Formula	System	Functional	Remark	Axial hyperfine parameter b for ¹⁸³W (with A∥ = a + 2b) [MHz]
diamond-cubic Ge	W on a lattice site (W_Ge), at the measured lattice, charge -1, spin 1/2, about D2d symmetry, nucleus: W with 4 Ge at 2.44 to 2.45 Å, part of the defect and with the most spin	PBEsol on HSE06 geometries	transition-metal guests' couplings missed their lab check; the orbital term is left out, and may be large; the isotropic part lacks core polarization	17.7
diamond (C)	W on a lattice site (W_C), charge -1, spin 1/2, about D2d symmetry, nucleus: W with 12 C at 1.86 to 2.60 Å, part of the defect and with the most spin	DD-PBE0 on HSE06 geometries	transition-metal guests' couplings missed their lab check; the orbital term is left out, and may be large; the isotropic part lacks core polarization	22.5